Crystal & Symmetry & Case & Theory & Remark & Result & experimental value \\
\hline
tetragonal WSi2 & I4/mmm & - & GGA-PBE & doubtful: it includes the strain energy of another functional's geometry & formation energy per atom -0.3 eV atom⁻¹ & formation enthalpy = -22 kcal/mol (C11 tetragonal) \\
GaHf₂Si & Pmn2₁ & (100) slab, 5.6 Å film & GGA-PBE & - & theoretical band gap 0.0 eV & - \\